DFT results

1. NbWS<sub>3</sub>Te [P3m1, #156], 2 + 2 superlattice: LDA (remark: doubtful) density of states within about 0.4 eV of the Fermi level 0.453 states/eV per atom
2. Mg<sub>2</sub>Cu<sub>2</sub>SnSb [Pmn2<sub>1</sub>, #31], 2 + 2 superlattice: PBEsol density of states within about 0.4 eV of the Fermi level 0.261 states/eV per atom